{"compound": "In2CuSn", "space_group": "#6", "method": "rev-vdW-DF2", "density of states within about 0.2 eV of the Fermi level [states/eV per atom]": 0.409, "mean Fermi velocity [10⁵ m/s]": 8.448}